First-principles data

antiferrodistortive O3SrTi, O monovacancy paired with a Ti monovacancy, charge -1, spin 1/2, on the O site with 4 Sr and 2 Ti at a mean 2.49 Å, about C1 symmetry, nucleus: Sr with 11 O at 2.51 to 2.84 Å, 2.51 Å from the atom with the most spin
functional: DD-PBE0 on HSE06 geometries
remark: this charge is never the stable one; some of the distortion may be the host's own
quadrupole coupling eQVzz/h of ⁸⁷Sr: -35.5 MHz
net spin on the atom (in its Voronoi cell): -0.004 electrons